compound & space group & system & functional & remark & result \\
\hline
dissociation of adsorbed AlCl3 into adsorbed AlCl2 and Cl on Rh(100) & - & - & rev-vdW-DF2 & this method missed its lab check; it probably has a faster way to split & activation energy from the adsorbed reactant 0.09 eV; ETS relative to the gas-phase reactant -2.32 eV \\
wurtzite GaN & P63mc & interstitial Mo, charge +2, spin 1, about Cs symmetry, nucleus: N with 4 Ga at 1.99 to 2.06 Å and 1 Mo at 2.25 Å, 2.25 Å from the atom with the most spin, mean of 2 alike & DD-PBE0 on HSE06 geometries & - & isotropic hyperfine parameter A_iso of ¹⁴N 1.66 MHz; ¹⁴N dipolar HFCC A_dip (A∥ = A_iso + 2A_dip) 1.29 MHz; ¹⁴N nuclear quadrupole coupling constant -0.60 MHz; site spin magnetisation (Voronoi-cell integration) 0.059 electrons \\